{"formula": "ScTi4Pt5", "sg": "P4/mmm", "xc": "r2SCAN", "formation energy [eV/atom]": -1.01}
{"formula": "C3H11MnNO8P2", "sg": "P-1", "xc": "r2SCAN+U+rVV10", "formation energy [eV/atom]": -1.12}
{"formula": "La5Sn3N", "sg": "C2/m", "xc": "r2SCAN", "formation energy [eV/atom]": -1.06}
{"formula": "HgAsS2", "sg": "C2", "xc": "r2SCAN+rVV10", "formation energy [eV/atom]": -0.15}
{"formula": "La2Ag3Zn2", "sg": "Cmcm", "xc": "r2SCAN", "formation energy [eV/atom]": -0.27}
{"formula": "Mg14NiVO16", "sg": "Pmmm", "xc": "r2SCAN+U", "formation energy [eV/atom]": -2.87}
{"formula": "La2PtAg", "sg": "P2_1/m", "xc": "r2SCAN", "formation energy [eV/atom]": -0.79}
{"formula": "Sc2V4Ga3C3", "sg": "C2/c", "xc": "r2SCAN", "formation energy [eV/atom]": -0.69}
{"formula": "SrYCu2", "sg": "P4/mmm", "xc": "r2SCAN", "formation energy [eV/atom]": -0.07}
{"formula": "TbErW2N6", "sg": "C2/c", "xc": "r2SCAN", "formation energy [eV/atom]": -1.24}
{"formula": "La3Ir2Zn4", "sg": "C2/m", "xc": "r2SCAN", "formation energy [eV/atom]": -0.57}
{"formula": "Ag3ReCl7", "sg": "Cm", "xc": "r2SCAN+rVV10", "formation energy [eV/atom]": -0.74}